Task: estimate the r²SCAN result for Mg3Au4Al2 (C2/m).
Answer: elastic constant (C46) 9.0 GPa

Task: estimate the r2SCAN+rVV10 result for BaAs2P (C2/m).
Answer: elastic constant (C46) -4.8 GPa

Task: estimate the r2SCAN shifted to the HSE06 gap result for CaO2 (calcium peroxide) (Cmcm).
Answer: refractive index at long wavelengths 1.66, electronic permittivity 2.76, refractive index at 589 nm 1.68, birefringence at long wavelengths 0.161, birefringence at 589 nm 0.167 and Abbe number 56
As measured, CaO2 (tetragonal, I4/mmm) has a refractive index of 1.895 (at 589 nm).

Task: estimate the r²SCAN result for Ga2Rh3Fe (P4/mmm).
Answer: mean Bader basin volume (Fe) 10.2 Å³, mean Bader basin volume (Rh) 16.3 Å³ and mean Bader basin volume (Ga) 10.8 Å³

Q: What does r2SCAN+rVV10 give for PbTl4Se3 (I4/mcm)?
A: The hydrostatic bulk modulus is 38.6 GPa.

Task: estimate the HSE result for KLaTeS (R3m).
Answer: theoretical least direct gap 2.89 eV, theoretical band gap with spin-orbit coupling 2.09 eV and theoretical least direct gap with spin-orbit coupling 2.79 eV

Task: estimate the r²SCAN result for La3AuZn2 (P4/mmm).
Answer: states at the Fermi level per eV per atom of its element (La 5d) 1.17, states at the Fermi level per eV per atom of its element (La 4f) 0.12, states at the Fermi level per eV per atom of its element (Au 5d) 0.068 and states at the Fermi level per eV per atom of its element (Zn 3d) 0.018

Task: estimate the r2SCAN+U result for SrUCl6 (R-3).
Answer: sizes of spin moments (with spin-orbit coupling, U) 1.78 μB and net spin moment (with spin-orbit coupling) 1.90 μB per formula unit

Task: estimate the r²SCAN result for Os3Th7 (P6_3mc).
Answer: states at Fermi level with spin-orbit coupling 0.87 per eV per atom

Task: estimate the r²SCAN result for V6Mn7 (R-3m).
Answer: mean Bader charge (V) 0.62 e and mean Bader charge (Mn) -0.53 e

Q: What does r²SCAN give for ZnPt12Pd3 (P4/mmm)?
A: The theoretical band gap is 0.00 eV.

Task: estimate the r²SCAN result for MoV2Ti4 (R-3m).
Answer: theoretical band gap 0.00 eV

Q: What does r²SCAN give for Ca2Pd2Au5In (P4/mbm)?
A: The electrons per atom (filled shells, In 5p) is 2.6 and the band centre from the Fermi level (filled shells, In 5p) is -3.22 eV.

Task: estimate the r2SCAN+rVV10 result for Pa2In2S5 (Cmce).
Answer: mean Bader basin volume (In) 28.2 Å³, mean Bader basin volume (Pa) 18.8 Å³ and mean Bader basin volume (S) 25.2 Å³

Task: estimate the r2SCAN+rVV10 result for PbTlKSe2 (C2/m).
Answer: theoretical band gap 1.01 eV

Task: estimate the r²SCAN result for CuSnO5As (C2/c).
Answer: electrons per atom (filled shells, Cu 3d) 9.7, band centre from the Fermi level (filled shells, Cu 3d) -0.58 eV, electrons per atom (filled shells, Sn 5s) 0.6, band centre from the Fermi level (filled shells, Sn 5s) -9.56 eV, electrons per atom (filled shells, Sn 5p) 0.9 and band centre from the Fermi level (filled shells, Sn 5p) -7.13 eV

Q: What does r2SCAN+rVV10 shifted to the HSE06 gap give for C10H10Cl4CuN2S (P-1)?
A: The refractive index at 589 nm (at 22° from b) is 1.71, the refractive index at 589 nm (at 27° from a) is 1.90 and the refractive index at 589 nm (at 15° from c) is 2.02.

Q: What does r²SCAN give for Pt2MnHf (P4/mmm)?
A: The permittivity at 633 nm (ε1) is 4.3 and the permittivity at 633 nm (ε2) is 24.

Task: estimate the r²SCAN result for LiAlF4 (P21/c).
Answer: formation energy -3.64 eV per atom

Task: estimate the r2SCAN + SOC result for inverse Heusler GaCoFe2.
Answer: orbital moments (spins along a, Co) 0.076 μB

Q: What does r²SCAN give for Pt4La3As2 (C2/m)?
A: The field gradient Vzz (As) is -11.4 ×10²¹ V/m², the field gradient's asymmetry (As) is 0.17, the quadrupole coupling size (As) is 86.0 MHz and the highest NQR line (As) is 43.2 MHz.

Q: What does r2SCAN+rVV10 give for LiTlSrBr4 (P21/m)?
A: The mean Bader basin volume (Li) is 3.5 Å³, the mean Bader basin volume (Tl) is 32.6 Å³, the mean Bader basin volume (Sr) is 19.7 Å³ and the mean Bader basin volume (Br) is 39.6 Å³.

Q: What does r2SCAN+rVV10 shifted to the HSE06 gap give for C18H12F4I2N2 (P-1)?
A: The onset of direct absorption at 1 per μm is 4.51 eV, the theoretical onset above band gap is 0.22 eV, the onset of direct absorption at 10 per μm is 4.73 eV, the direct absorption at 589 nm is 0.00 per μm and the efficiency of an ideal solar cell 0.5 μm thick by direct absorption is 0.0 %.

Task: estimate the r²SCAN result for Cu2K2TeO6 (C2/m).
Answer: formation energy -1.26 eV per atom